At the effective-mass theory with HSE06 parameters level, Mg-doped GaP (1.2×10¹⁵ cm⁻³) under +0.52% strain shows a root-mean-square radius of 2.52 nm.